We ran r2SCAN + a Boltzmann size-effect model on InPd₂ (Pnma, #62) (J ⟂ [010] within the (001) surface plane, single crystal, Fuchs-Sondheimer-type diffuse surfaces with p = 0) (remark: not checked against measurements; its bulk resistivity comes from a calculation that missed its lab check) and found that its square-wire resistivity at 295 K (5 nm wide) is 85.6 μΩ cm, its square-wire resistivity at 295 K (10 nm wide) is 54.5 μΩ cm and its square-wire resistivity at 295 K (20 nm wide) is 38.4 μΩ cm.